Calculated properties

Ti6Ta3Sn4C6 (R-3m) by r2SCAN meta-GGA => calculated density 8.54 g/cm3, signed distance to the hull of all other phases (positive above) 8 meV atom⁻¹, cohesive energy 6.58 eV/atom, DOS(EF) 0.35 per eV per atom
YSn3 (Amm2) by r2SCAN meta-GGA => calculated density 6.83 g/cm3, signed distance to the hull of all other phases (positive above) 118 meV atom⁻¹, DOS(EF) 0.45 per eV per atom
Zn4Ta2O9 (Pbcn) by HSE06 hybrid DFT => theoretical smallest valence-to-conduction band separation at the same k-point 5.19 eV
AgZn2AlSe4 (I-4) by HSE06+D3 => theoretical smallest valence-to-conduction band separation at the same k-point 2.22 eV, theoretical SOC-corrected band gap 2.12 eV, calculated density 5.27 g/cm3, signed distance to the hull of all other phases (positive above) 20 meV atom⁻¹